Computed values

1. In [Im-3m]: PBE polycrystalline Young's modulus (Hill) 8.27 GPa, ν_VRH 0.458 [measured: In (tetragonal, I4/mmm): Young's modulus = 10.79 GPa, Poisson's ratio = 0.45]
2. ZnCuO2 [#187]: PBE (remark: doubtful: the cell is unstable against strain in DFT) polycrystalline Young's modulus (Hill) 56.40 GPa